{"formula": "monoclinic HfO2 with a fluorinated (001) face carrying bridging fluorine at an areal density of 7.6 nm⁻²", "case": "intact adsorbed Hf(NMe2)4, coverage 0.95 per nm²", "xc": "r2SCAN on r2SCAN+rVV10 geometries", "remark": "one of several forms of this termination; the surface is metastable, as it has a lower form", "adsorbate-induced vacuum level shift relative to the adsorbate-free surface [eV]": -1.17}
{"formula": "hydroxylated wurtzite ZnO(0001) (5.6 bridging OH/nm²)", "case": "intact adsorbed MoF6, coverage 0.92 per nm²", "xc": "r2SCAN on r2SCAN+rVV10 geometries", "remark": "the slab has an unscreened polarization field; partly dissociated, with a bond stretched by over 18%; a bond of the surface opens", "adsorbate-induced vacuum level shift relative to the adsorbate-free surface [eV]": 2.56}
{"formula": "amorphous SiO2 with 4.1 OH per nm²", "case": "adsorbed product of the step O-H* + O-Zn(OH)* → (O)2Zn* + H2O (earlier: ZnMe2 binds at O-H and loses Me as CH4, then H2O replaces the grafted group's Me with OH, releasing CH4), coverage 0.69 per nm²", "xc": "r2SCAN on r2SCAN+rVV10 geometries", "remark": "one small patch, and a learned potential made the glass; the surface is metastable, as it has a lower form; the product may have lower forms", "adsorbate-induced vacuum level shift relative to the adsorbate-free surface [eV]": 0.19}
{"formula": "hydroxylated (111) surface of bixbyite-type Y2O3 with a bridging OH coverage of 3.1 nm⁻²", "case": "adsorbed product of the step O-H* + AlMe3 → O-AlMe2* + CH4, coverage 0.52 per nm²", "xc": "r2SCAN on r2SCAN+rVV10 geometries", "remark": "the product may have lower forms", "adsorbate-induced vacuum level shift relative to the adsorbate-free surface [eV]": 0.63}
{"formula": "pristine (-111) facet of m-ZrO2", "case": "intact adsorbed WF6, coverage 0.75 per nm²", "xc": "r2SCAN on r2SCAN+rVV10 geometries", "remark": "at best metastable, as a reacted form is lower", "adsorbate-induced vacuum level shift relative to the adsorbate-free surface [eV]": 0.57}
{"formula": "AlN(10-10) with 1 ML of NH2 on Al and 1 ML of H on N (1 ML = one per top-layer atom of that element)", "case": "adsorbed product of the step N-AlEt2* + N2H4 → N-AlEt(NHNH2)* + C2H6 (earlier: AlEt3 monomer binds at N-H and loses Et as C2H6), coverage 1.08 per nm²", "xc": "r2SCAN on r2SCAN+rVV10 geometries", "remark": "the product may have lower forms", "adsorbate-induced vacuum level shift relative to the adsorbate-free surface [eV]": 0.11}
{"formula": "bare Si0.5Ge0.5(100), with buckled dimers (p(2×2))", "case": "reacted HfCp(NMe2)3 (split into C9H17HfN2 (on Ge) and C2H6N (on Si)), coverage 0.82 per nm²", "xc": "r2SCAN on r2SCAN+rVV10 geometries", "remark": "one random arrangement of the alloy; other products may be lower", "adsorbate-induced vacuum level shift relative to the adsorbate-free surface [eV]": -1.30}